orthorhombic Au<sub>8</sub>In<sub>2</sub>Ga intermetallic [Immm] | r2SCAN meta-GGA | small-sphere absorption in water over the 400–700 nm range: 18 μm²/μm³ | small-sphere absorption in water over the 700–1350 nm range: 3.3 μm²/μm³
cubic lanthanum hexaboride (LaB<sub>6</sub>) [Pm-3m] | r2SCAN meta-GGA | small-sphere absorption in water over the 400–700 nm range: 10 μm²/μm³ | small-sphere absorption in water over the 700–1350 nm range: 26 μm²/μm³